First-principles data

According to DFT-r2SCAN, Ir8AgAu in P2/m has an Ir-site bond length averaged over the 12 nearest neighbours of 2.739 Å.
At the DFT-PBEsol level, Ir<sub>3</sub>AgNi in Cm shows an Ir-site bond length averaged over the 12 nearest neighbours of 2.692 Å.